Calculated properties

SiO₂/Si₃N₄, N atom (bonded to 3 Si at 1.71 to 2.06 Å; 3.2 Å from the defect's centre; 3.2 Å into the amorphous Si3N4 from the interface) at an O vacancy (charge -1; spin moment 1 μB; 0.3 Å into the amorphous Si3N4 from the interface) in a stack | PBEsol ΔSCF on HSE06 geometries (remark: atoms' shifts narrowly missed their lab check; one small model of the interface; the carrier is trapped on other atoms nearby) | initial-state component of the N 1s CLS vs. the same atom in the defect-free cell -1.32 eV | final-state contribution to the N 1s core-level shift relative to the same atom without the defect -0.08 eV
TiN(111), with a full layer of NH in the places of the next N, surface N atom (bonded to 3 Ti, and to Ti of the adsorbate; 0.1 Å above the adsorbate-free surface's top heavy atom) beside the adsorbed product of the step N-H* + Ti(OiPr)4 → N-Ti(OiPr)3* + iPrOH, coverage 1.08 per nm² | r²SCAN ΔSCF on r²SCAN+rVV10 geometries (remark: its lab check passed, but had no case like this; an idealized termination; the product may have lower forms) | ΔBE_initial(N 1s) vs. substrate peak -1.13 eV
Si0.5Ge0.5(100)-(2×1), with one Cl on each dimer atom, N atom (in N2, which has no bond to the surface; bonded to N; one of 2 alike) of reacted N2O (split into N2 (with no bond to the surface) and O (on Si)), coverage 0.82 per nm² | r²SCAN ΔSCF on r²SCAN+rVV10 geometries (remark: not checked against measurements; one random arrangement of the alloy; other products may be lower) | nitrogen 1s binding energy shift excluding final-state relaxation (measured from N bonded to one neighbouring N in N₂O vapour) 0.24 eV
β-Si₃N₄(0001) slab terminated by 6.0 NH₂ and 6.0 NH per square nanometer of surface, N atom (in a molecule with no bond to the surface; bonded to N and C) of intact adsorbed benzotriazole, at a coverage of 0.67/nm² | r²SCAN ΔSCF on r²SCAN+rVV10 geometries (remark: not checked against measurements) | initial-state part of the N 1s shift (relative to N bonded to N and C in gaseous benzotriazole) -0.71 eV